{"compound": "SrYAlGa3", "space_group": "R3m", "method": "vdW-DF2", "near-Fermi-level density of states (DOS, window half-width ≈ 0.4 eV) [states/eV per atom]": 0.559, "SrYAl4–SrYGa4 mixing energy (F-43m endmembers as reference) [meV per atom]": 0.741}
{"compound": "Sc3HfTi2P6", "space_group": "C2/m", "method": "r2SCAN", "near-Fermi-level density of states (DOS, window half-width ≈ 0.4 eV) [states/eV per atom]": 0.431}
{"compound": "InNiSb", "space_group": "F-43m", "method": "LDA", "near-Fermi-level density of states (DOS, window half-width ≈ 0.4 eV) [states/eV per atom]": 0.426}
{"compound": "ordered NbS0.75Se1.25", "space_group": "P3m1", "system": "+2.4% uniaxial strain along [1-100]", "method": "v2-sregTM", "near-Fermi-level density of states (DOS, window half-width ≈ 0.4 eV) [states/eV per atom]": 0.726}
{"compound": "MgMnNi4Au2N2", "space_group": "I4/mmm", "method": "optPBE-vdW", "remark": "not the ground state", "near-Fermi-level density of states (DOS, window half-width ≈ 0.4 eV) [states/eV per atom]": 0.634, "spin polarisation of the electronic states near the Fermi level [%]": -9.44, "G_VRH [GPa]": 60.91, "E_Hill [GPa]": 162.7, "highest Γ-point phonon frequency of the simulation cell [cm-1]": 592.6, "largest local magnetic moment (spin contribution) [μ_B]": 3.185}
{"compound": "Mg2RuIn2Ga", "space_group": "C2/m", "method": "PBEsol", "near-Fermi-level density of states (DOS, window half-width ≈ 0.4 eV) [states/eV per atom]": 0.427, "G_VRH [GPa]": 42.55, "E_Hill [GPa]": 109.4, "highest Γ-point phonon frequency of the simulation cell [cm-1]": 280.3, "Voigt-Reuss-Hill Poisson ratio ν_VRH": 0.285, "longitudinal acoustic velocity (polycrystalline average) [km/s]": 4.682}
{"compound": "SrPtSi3", "space_group": "Fmm2", "method": "PBEsol", "near-Fermi-level density of states (DOS, window half-width ≈ 0.4 eV) [states/eV per atom]": 0.298, "highest Γ-point phonon frequency of the simulation cell [cm-1]": 400.0}
{"compound": "ordered Ba0.5Sr0.5In0.25Ga0.75Al", "space_group": "I4mm", "system": "+1.5% shear strain between [110] and [001]", "method": "HSE06", "near-Fermi-level density of states (DOS, window half-width ≈ 0.4 eV) [states/eV per atom]": 0.237, "strain energy E_s [meV per atom]": 0.511, "σ_shear [GPa]": 0.396}
{"compound": "InTaSe4", "space_group": "P2/c", "method": "PBEsol", "near-Fermi-level density of states (DOS, window half-width ≈ 0.4 eV) [states/eV per atom]": 0.231}
{"compound": "Ba3Ti2Se6", "space_group": "I4/mmm", "system": "on the lattice of Ba3Ti2S6", "method": "PBEsol", "near-Fermi-level density of states (DOS, window half-width ≈ 0.4 eV) [states/eV per atom]": 0.569}
{"compound": "Mg4IrCu", "space_group": "I422", "method": "MS-B86bl", "near-Fermi-level density of states (DOS, window half-width ≈ 0.4 eV) [states/eV per atom]": 0.301}
{"compound": "CoPdZn10", "space_group": "C2/m", "method": "vdW-DF-cx", "near-Fermi-level density of states (DOS, window half-width ≈ 0.4 eV) [states/eV per atom]": 0.343}
{"compound": "Ti3NbPt2", "space_group": "P4/mmm", "method": "HSE06", "near-Fermi-level density of states (DOS, window half-width ≈ 0.4 eV) [states/eV per atom]": 0.790, "highest Γ-point phonon frequency of the simulation cell [cm-1]": 304.4}
{"compound": "BaSrCd4Ag2Zn2", "space_group": "Amm2", "method": "r2SCAN", "near-Fermi-level density of states (DOS, window half-width ≈ 0.4 eV) [states/eV per atom]": 0.542, "G_VRH [GPa]": 15.37, "E_Hill [GPa]": 41.60, "highest Γ-point phonon frequency of the simulation cell [cm-1]": 170.8, "BaCd2AgZn–SrCd2AgZn mixing energy (I4mm endmembers as reference) [meV per atom]": 1.553, "Voigt-Reuss-Hill Poisson ratio ν_VRH": 0.353}
{"compound": "BaAu5", "space_group": "P6/mmm", "method": "r2SCAN", "near-Fermi-level density of states (DOS, window half-width ≈ 0.4 eV) [states/eV per atom]": 0.392, "highest Γ-point phonon frequency of the simulation cell [cm-1]": 163.3}
{"compound": "Pt3Ag", "space_group": "C2/m", "method": "LDA (VWN)", "near-Fermi-level density of states (DOS, window half-width ≈ 0.4 eV) [states/eV per atom]": 1.131}